Simulation summary

W$_3$Ir$_5$ [No. 38] | MS-PBEl | density of states within about 0.2 eV of the Fermi level: 0.526 states/eV per atom
Na$_2$SnF$_6$ [No. 162] | PET-MAD-S 1.6 (machine-learned potential) (remark: without LO-TO splitting) | top optical phonon: 570 cm-1
zincblende AlN, -1% biaxial strain parallel to (001) | evGW0@r2SCAN | calculated band gap: 5.20 eV; vs measured: unstrained AlN (zincblende, F-43m): band gap = 5.34 eV
MgZrAu$_2$ [No. 194] | r2SCAN meta-GGA | energy of formation: -0.60 eV/atom
TaTi$_3$Mo$_4$ [No. 47] | r2SCAN+SOC | energy of formation: -0.06 eV/atom
YGa$_4$AlAs$_6$ [No. 156] | r2SCAN meta-GGA | energy of formation: -0.55 eV/atom
Ba2Mg2SeS3 [Pmm2], +2% uniaxial strain along [001] | HSE06 hybrid DFT | calculated smallest direct gap: 3.022 eV
Ca$_2$GeSe$_4$ [No. 40], constrained to the Sr$_2$GeSe$_4$ lattice | DFT (PBEsol) | lowest optical phonon at the zone centre (negative if imaginary): -29.90 cm⁻¹ | mean electronic relative permittivity: 6.531 | long-wavelength refractive index (mean over directions): 2.556